First-principles data

crystal  symmetry  functional  computed absorption onset energy minus bandgap [eV]  direct-transition absorption onset at α = 10 × 10⁴ cm⁻¹ [eV]  optical absorption coefficient for vertical transitions at a wavelength of 589 nm [per μm]  ideal solar cell efficiency for a 0.5 μm thick absorber with direct absorption only [%]
Tl2CuCl3F  Cmmm  r²SCAN shifted to the HSE06 gap  0.21  3.36  0.00  5.8
InBiPbCl6  P-31c, #163  r²SCAN shifted to the HSE06 gap with spin–orbit coupling  0.05  2.72  0.70  18.7
WKCs2F6  R-3m, #166  r²SCAN+U shifted to the HSE06 gap  2.18  8.02  0.00  0.0
PuYLi2Te4  P2/m, #10  r²SCAN+rVV10 shifted to the HSE06 gap  0.13  2.38  3.2  26.5